| compound | case | method | remark | result |
|---|---|---|---|---|
| clean Cu(111) | reaction Ru(acac)2(CO)2 → C12H13O6Ru* + H* (by C-H scission; Ru(acac)2(CO)2 = bis(acetylacetonato)dicarbonylruthenium), 1.48 nm² supercell | r2SCAN+rVV10 | this method missed its lab check on barriers | energy of the transition state with respect to the separated reactants -0.25 eV |
| a-HfO2 with an OH site density of 6.7 sites/nm² | reaction HfCl4 → HfCl3* + Cl* at a full inhibitor layer of benzotriazole (bound by benzotriazole + OH* → C6H4N3* + H2O; 4.2 per nm²), less one molecule per cell,, 1.19 nm² supercell | ωB97M-V//r2SCAN+rVV10 | not checked against measurements; one patch of a glass that a learned potential made; other bonds change too | ΔE, separated reactants → adsorbed products -1.63 eV |